Computed values

hydroxylated α-Al₂O₃(0001) surface (15.3 bridging OH nm⁻²), reaction O-H* + SbCl3 → O-SbCl2* + HCl (first ligand exchange), 1.37 nm² surface cell; rev-vdW-DF2//r2SCAN+rVV10 (remark: r2SCAN+rVV10 missed its lab check on barriers; a higher saddle may lie on the way); activation energy from the adsorbed state: 0.83 eV; transition state energy with respect to the isolated reactants: -0.09 eV; reverse barrier relative to an intermediate state: 0.67 eV
β-phase Si₃N₄ (0001) surface functionalized with NH₂ at 6.0 groups/nm² and NH at 6.0 groups/nm², etch step (*N)2(*NH)SiH + HF(g) + H2O(g) → (*N)2SiHF···*NH2 + H2O(g) (HF adding across the Si-N back bond (to *NH), with H2O as the proton's relay), 1.50 nm² surface cell; transition-state theory on HSE06-D3(BJ)//r2SCAN+rVV10 with a ωB97M-V cluster correction (remark: r2SCAN+rVV10 missed its lab check on barriers; the products lie above the transition state); log10 k (k in s⁻¹, reaction from the adsorbed state, 25 °C): -7.9; log10 k (k in s⁻¹, reaction from the adsorbed state, 250 °C): 0.8; log10 k (k in s⁻¹, reaction from the adsorbed state, 600 °C): 5.4
single Ga adatom on F-terminated Si(111) (one F per surface Si atom); PBEsol (remark: the same calculation in r2SCAN+rVV10 missed its lab check on barriers; an idealized termination); activation energy for adatom hopping along the easiest direction: 0.127 eV
octafluorocyclobutane adsorbed on fluorinated rutile SnO2(110), with 4.7 terminal F and 4.7 bridging F per nm², molecular adsorbate, areal density 0.78 nm⁻²; r2SCAN+rVV10 in VASP (remark: not checked against measurements; depends on the slab's thickness); energy of adsorption, negative when adsorption is favorable: -0.52 eV
amorphous multicomponent oxide with In, Ga and Zn cations in a mole ratio of 1:4:1, Ga atom (bonded to 5 O; 3.53 Å from the defect) at an O vacancy holding one H (charge -1; as H on metal; the missing O was bonded to 3 Ga and 1 Zn; nearest metals Ga at 1.5 Å, Ga at 1.8 Å, Zn at 2.2 Å, Ga at 2.4 Å and Zn at 3.4 Å); r2SCAN (remark: such values missed their lab check; a learned potential made the glass; it may ionize in a larger cell; metals trap two of the electrons, and in HSE06 such forms are almost never as stable as charge +1); ⁷¹Ga NMR quadrupolar coupling parameter C_Q: 12.7 MHz; η_Q: 0.50
bare Ir(111) surface, band of the rock of CH3 bonded to N (mixed with the antisymmetric deformation of CH3 bonded to N; the highest in wavenumber of 4 such; 3 modes per cell) at the reacting site after the step Hf(NMe2)4 → Hf(NMe2)3* + NMe2*, cell area 1.0 nm²; rev-vdW-DF2 (remark: such values missed their lab check in r2SCAN+rVV10; the product may have lower forms); harmonic vibrational frequency (intensity-weighted average): 1229 1/cm
decomposition of adsorbed CH₃CH₂CHC to adsorbed CH₃CHCHC and adsorbed H on silicon-terminated HfSi(210) (indexed with b < c < a); optB88-vdW//rev-vdW-DF2 (remark: not checked against measurements); surface reaction energy ΔE, each adsorbate in its own cell: 0.04 eV
amorphous InGaZnO4 with 6.9 OH per nm², band of the Si-O stretch of O bonded to Ga and Si (mixed with the Ga-O stretch of O bonded to Ga and Si; one mode per cell) at the reacting site after the step O-H* + SiH3(NiPr2) → O-SiH3* + HNiPr2, 1.2 nm² cell; r2SCAN+rVV10 (remark: not checked against measurements; one small patch, and a learned potential made the glass; the product may have lower forms); infrared intensity per cell for polarization perpendicular to the surface: 26 km/mol
a shorted capacitor of polar (Pca21) Hf0.5Zr0.5O2 (001) on Ti-ended TiN(111) and under Ta-ended TaN(111), 8 cation planes thick, ordered alloy, rock-salt TiN and rock-salt TaN strained to fit the film, abrupt single-domain model, polarization counted from cubic fluorite, polarized toward the top interface; r2SCAN+rVV10 (remark: not checked against measurements); out-of-plane electric field E_z inside the film (negative if antiparallel to P): 4.5 MV/cm
α-quartz SiO2(0001) with 9.7 geminal silanols per nm², adsorbed product of the step O-H* + AlMe3 → O-AlMe2* + CH4, coverage 0.70 per nm²; r2SCAN on r2SCAN+rVV10 geometries (remark: the product may have lower forms); vacuum level (VL) shift due to the adsorbate, referenced to the adsorbate-free surface: 0.13 eV
an N dangling bond (backed by three Ga) with added F near the interface of Si3N4 on the polar faces of GaN, 1.0 Å into the GaN from interface 2, the N face, (000-1), of GaN against Si3N4; HISS (remark: one site in one model; the site was built around H, so may be tight; a lower structure may be missing; a nearby site is lower; a lower state of another sort isn't counted; not checked against measurements); energy released on binding a free F atom, with the defect in charge state 0 both before and after: 1.99 eV; energy released on binding a free F atom when E_F lies at the top of the GaN valence band: 1.99 eV
monoclinic zirconium oxide [P2₁/c, monoclinic], V_O-Ga_Zr pair, charge +2, spin 1/2, on the O site with 3 Zr at a mean 2.09 Å, about C1 symmetry, nucleus: Zr with 7 O at 2.04 to 2.30 Å, 4.47 Å from the atom with the most spin; HSE06 (remark: the isotropic part is numerically unsure by about 3 MHz; the isotropic part lacks core polarization); ⁹¹Zr hyperfine interaction tensor eigenvalue closest to zero: -0.58 MHz; intermediate-magnitude principal value of the ⁹¹Zr hyperfine tensor: -0.65 MHz; ⁹¹Zr hyperfine interaction tensor eigenvalue of greatest magnitude: -2.71 MHz
GaAs (gallium(III) arsenide), Ga_As-B_Ga pair, charge -1, spin 1/2, about Cs symmetry, nucleus: Ga with 1 Ga at 2.43 Å and 3 As at 2.48 to 2.50 Å, 2.43 Å from the atom with the most spin; HSE06; spin density integrated over the atom's Voronoi cell: 0.004 electrons; spin-up minus spin-down s occupation in the atom's PAW sphere: -0.004 electrons; atomic p spin population ρ_p (PAW sphere): -0.004 electrons; atomic d spin population ρ_d (PAW sphere): 0.005 electrons
a-InZnO (In:Zn = 1:5), O atom (bonded to 2 In and 2 Zn at 1.97 to 2.31 Å), melt-quench model no. 3, without defects; LAK on r2SCAN geometries (remark: such values missed their lab check; a learned potential made the glass); ¹⁷O quadrupolar coupling constant C_Q: 2.87 MHz
16-formula-unit rock-salt MgO supercell with 2 Sc_Mg and 1 V_Mg, lowest arrangement found, stress-free, space group Fmm2, pseudocubic axes a ≤ b ≤ c; PBEsol on r2SCAN+rVV10 geometries (remark: not checked against measurements); average Born effective charge of O along the a axis: -2.07 e; average Born dynamical charge of O along b: -2.07 e; average dynamical effective charge of oxygen in the c direction: -2.06 e
AlN (aluminum nitride), Nᵢ-Sc_Al pair, charge -3, atom: Sc with 5 N at 2.10 to 2.14 Å, part of the defect; HSE06 ΔSCF on r2SCAN geometries (remark: such values missed their lab check, which had only other elements); Sc 2p core-level binding energy shift relative to substitutional Sc on the Al site in charge state 0: -2.33 eV
α-quartz germanium oxide, diffusion of interstitial Cu, path: the lowest for long-range travel along one line, charge +2; r2SCAN (remark: a rival form or path lies close; not checked against measurements); migration volume ΔV_m = ∂E_m/∂P: 2.3 Å³
CH₂ adsorbed on CH₂CHCH₂-precovered Ru(0001) with 2.9 CH₂CHCH₂ per nm², surface cell area 1.02 nm²; rev-vdW-DF2; nearest-neighbour C_ads–Ru_surf distance: 2.06 Å; nearest-neighbour H_ads–Ru_surf distance: 1.84 Å; r_max(C–H), adsorbate-internal bonds: 1.20 Å
monoclinic hafnium dioxide [P2₁/c, monoclinic], Sr_Hf-C_O pair, charge -2, on the O site with 3 Hf at 2.04 to 2.14 Å, atom: Hf with 6 O at 1.97 to 2.49 Å and 1 C at 2.11 Å, 2.1 Å from the defect; r2SCAN ΔSCF (remark: such values missed their lab check, which had only other elements; the frozen core may make Hf's shifts 10 to 20% too large); Hf 4f core-electron binding energy shift (ΔCEBE) relative to the pristine lattice: -1.38 eV; initial-state Hf 4f binding-energy shift with respect to the pristine crystal: -1.17 eV; screening contribution to the Hf 4f binding-energy shift with respect to the pristine crystal: -0.21 eV
Pca2₁ ZrO₂ with 6.25% Al on cation sites and 3.12% H on anion sites, no applied stress, random alloy modelled by one Zr₃₀Al₂O₆₂H₂ SQS, single-domain, axis convention: 1 the longest axis, 3 parallel to P on the fluorite-referenced branch; r2SCAN (remark: not checked against measurements); elastic stiffness constant C44: 84 GPa; elastic stiffness constant C55: 67 GPa; elastic stiffness constant C66: 106 GPa
GaAlAs₂ (P-4m2) with a substitutional C concentration of 6.8×10²⁰/cm³ (3.12% of As lattice sites), chemically ordered alloy, periodic neutral impurities, r2SCAN lattice of the undoped host; r2SCAN (remark: the same calculation in HSE06 missed its lab check); spin-orbit-induced change in the Drude effective mass of the dopant-free host with the same number of holes in rigid bands: 23 %
reaction Mo(CH2CHCH2)Cp(CO)2* → Mo(CH2CHCH2)Cp(CO)* + CO* on Mo(321) precovered with 6.6 CO per nm², surface cell area 1.67 nm²; harmonic transition-state theory on r2SCAN+rVV10//rev-vdW-DF2 (remark: the same calculation in rev-vdW-DF2 missed its lab check on clean surfaces' barriers; the saddle has no imaginary mode on a rigid slab; any barrier to entering the layer is left out; the saddle is mainly another motion than the bond's breaking; may be too fast, as any rise to the separated fragments isn't counted); log10 of the reactive sticking probability at 300 °C, assuming no blocking by the layer: 0.0
near-interfacial O_i defect in the a-HfO₂/single-layer WSe₂ heterostructure, 6.8 Å inside a-HfO₂ from interface 2, Hf coordination number 3 (q = 0) and 3 (q = -2); HSE06+D3(BJ) (remark: one site in one model; shallow levels aren't counted; its depth differs with its charge); stable charge state across the band gap of monolayer WSe₂: -2 e
the gas-phase protolysis RuF5 + HBr → RuBrF4 + HF; transition-state theory with Eckart tunneling on ωB97M-V//ωB97X-D3(BJ) (remark: this method missed its lab check on rates; in ωB97M-V at 300 °C it's limited by collisions, so only an upper bound; overstated, as the saddle lies below the reactants); log₁₀ reaction probability per collision (100 °C, high-pressure limit): 0.0; log₁₀ reaction probability per collision (200 °C, high-pressure limit): 0.0; log₁₀ reaction probability per collision (300 °C, high-pressure limit): -0.1; log₁₀ reaction probability per collision (400 °C, high-pressure limit): -0.3
bare CoSi2(111), ending in a Si-Co-Si trilayer, ordered monolayer of the carboxylic acid C11H5F17O2 (R-COOH → RCOO* + ½ H2, R = 1H,1H,2H,2H-perfluorodecyl), 2.34 molecules/nm², 2 per cell; optB88-vdW on rev-vdW-DF2 geometries (remark: not checked against measurements; noisy by about 0.05 eV); substrate work function before coating: 5.32 eV
product-side complex on the gas-phase ligand-exchange pathway from AlH₂Cl + SiH₄ to AlH₃ + SiH₃Cl, 2S+1 = 1; PBE0-D3(BJ)//ωB97X-D3(BJ) (remark: not checked against measurements); enthalpy relative to the separated reactants at 298 K: 40.2 kJ/mol
TiO₂ termination of the clean tetragonal SrTiO₃(001) surface, etch step *TiBr + HBr(g) → *TiBr-Br + H (on 1 O) (HBr splitting its H-Br bond; once the site has reacted with 1 HBr), 1.21 nm² surface cell; r2SCAN+rVV10 (remark: not checked against measurements; other bonds change too); product energy with respect to the separated reactants: -1.76 eV
C_2O≡Si• near the interface of SiO₂ on 3C-SiC(001), 0.8 Å into the 3C-SiC from interface 1, total charge +1, reaction: Si-H + H in a bond of the channel → bare Si + H2; HSE06 (remark: one path at one site in one model; the bonds that change differ from those named; an end point may not be fully relaxed; this method missed its lab check); energy of the initial state relative to the neutral dangling bond alone, H2 in the gas and a hole at the valence edge of 3C-SiC: -1.85 eV; energy of the final state relative to the neutral dangling bond alone, H2 in the gas and a hole at the valence edge of 3C-SiC: -1.65 eV
diamond-cubic Ge [Fd-3m], Hg on Ge's site, at the measured lattice, charge 0, spin 1, about C3v symmetry, nucleus: Ge with 3 Ge at 2.42 to 2.44 Å and 1 Hg at 2.57 Å, 2.57 Å from the atom with the most spin, mean of 3 alike; PBEsol on HSE06 geometries (remark: the ground state is unsure; probably depends on the cell's size; sensitive to the k-mesh; the isotropic part lacks core polarization); isotropic component of the germanium-73 hyperfine tensor: -8.42 MHz; anisotropic ⁷³Ge hyperfine coupling constant b (A∥ = a + 2b): -3.11 MHz
a-InGaO (In:Ga = 1:5), O atom (neighbours Ga at 1.78 Å (which has 4 O), Ga at 1.79 Å (4 O); 3.26 Å from the defect) at an O vacancy (charge 0; the missing O was bonded to 1 In and 2 Ga; nearest metals Ga at 1.4 Å, In at 2.0 Å, Ga at 2.7 Å, Ga at 2.9 Å and Ga at 3.3 Å), spectral broadening 1 eV, measured ZnO peak used as the energy calibration standard; r2SCAN with half a core hole (remark: such values missed their lab check; a learned potential made the glass); rising-edge energy at 0.25 Mb in the O K-edge absorption spectrum: 531.87 eV; O K-edge XAS centroid (528–548 eV): 538.98 eV; O K-edge XANES peak energy (peak 1 of 2): 535.8 eV; hν at the 2nd of 2 O K-edge absorption maxima: 544.3 eV
a-InGaO (In:Ga = 1:2), O atom (bonded to 1 In and 3 Ga; 3.97 Å from the defect) at interstitial H (charge -1; as a hydroxyl; nearest metals Ga at 2.5 Å, Ga at 2.5 Å, Ga at 2.5 Å, Ga at 2.6 Å and In at 2.8 Å); r2SCAN (remark: not checked against measurements; a learned potential made the glass; metals trap two of the electrons, and in HSE06 such forms are almost never as stable as charge +1; includes a lasting rearrangement of the glass; without the cell's charged background, about 0.2 eV higher per unit of positive charge; with the core hole its sign may differ); initial-state chemical shift of the O 1s binding energy from its mean in the defect-free film: 0.62 eV; initial-state oxygen 1s core-electron binding energy minus that of the same atom without the defect: 0.40 eV
gaseous SF2Br, name: bromodifluorosulfur; binary-encounter-Bethe (BEB) theory on G0W0 levels//ωB97X-D3(BJ) (remark: not checked against measurements); electron energy E_max at peak ionization cross section: 86 eV